First-principles data

r2SCAN meta-GGA run on AlInBaSi (space group Cm) finished: calculated density = 4.73 g/cm3, E_hull (compound itself excluded from the hull) = 41 meV atom⁻¹, energy of cohesion = 3.61 eV/atom, density of states at the Fermi energy = 0.04 per eV per atom
r2SCAN+rVV10 run on SiCO4 (space group P-3m1) finished: calculated density = 1.95 g/cm3, E_hull (compound itself excluded from the hull) = 38 meV atom⁻¹, energy of cohesion = 6.17 eV/atom
r2SCAN+U run on Ni2Gd2O5 (space group Cmcm) finished: calculated density = 6.61 g/cm3, E_hull (compound itself excluded from the hull) = 320 meV atom⁻¹
r2SCAN meta-GGA run on Fe2TiB4 (space group Immm) finished: calculated density = 5.77 g/cm3, E_hull (compound itself excluded from the hull) = 54 meV atom⁻¹, energy of cohesion = 6.10 eV/atom, density of states at the Fermi energy = 0.34 per eV per atom